scandium sulfide Sc3S4 [#65] by PBEsol → crystallographic density Dx 3.26 g/cm3, total DOS at the Fermi energy 0.24 per eV per atom
LiBe2AlS4 [Pna21] by r2SCAN → crystallographic density Dx 2.22 g/cm3, ΔE vs. competing phases 39 meV atom⁻¹, cohesive energy (E_coh) 4.38 eV atom⁻¹
LiMg4MnTi18N24 [Immm] by r2SCAN → crystallographic density Dx 4.93 g/cm3, ΔE vs. competing phases 11 meV atom⁻¹, cohesive energy (E_coh) 6.13 eV atom⁻¹, total DOS at the Fermi energy 0.27 per eV per atom
4H-silver [#194] by r2SCAN → crystallographic density Dx 10.35 g/cm3, ΔE vs. competing phases 3 meV atom⁻¹, cohesive energy (E_coh) 2.87 eV atom⁻¹, total DOS at the Fermi energy 0.26 per eV per atom [observed: Ag (Fm-3m): density 10.5 g/cm³ (pure), cohesive energy 2.96 eV per atom (0 K)]
intermetallic CoNi [#221] by r2SCAN → crystallographic density Dx 8.91 g/cm3, ΔE vs. competing phases 155 meV atom⁻¹, cohesive energy (E_coh) 4.53 eV atom⁻¹, total DOS at the Fermi energy 1.04 per eV per atom
YB2C2 [#127] by r2SCAN → crystallographic density Dx 4.39 g/cm3, ΔE vs. competing phases -48 meV atom⁻¹, cohesive energy (E_coh) 6.88 eV atom⁻¹, total DOS at the Fermi energy 0.18 per eV per atom
iridium beryllium boride IrBeB3 [#31] by r2SCAN → crystallographic density Dx 9.37 g/cm3, cohesive energy (E_coh) 6.06 eV atom⁻¹
SbNOF6 [#146] by r2SCAN+rVV10 → crystallographic density Dx 3.74 g/cm3, cohesive energy (E_coh) 3.66 eV atom⁻¹